First-principles data

HSE gives the Mg3Rh2Zn4 (1 0 0) surface in C2/m (16.6 Å thick) an electron work function of 3.77 eV. HSE predicts that the Ta2Ni3 (1 0 0) surface in P4/nmm (4.7 Å thick) has an electron work function of 4.22 eV. HSE predicts that the (110) surface of Pt4Ni in I4/m (8.6 Å film) (remark: doubtful) has an electron work function of 5.31 eV. GGA-PBEsol predicts that the FeCo4 (1 0 1) surface in I4/m (7.6 Å thick) has an electron work function of 4.61 eV.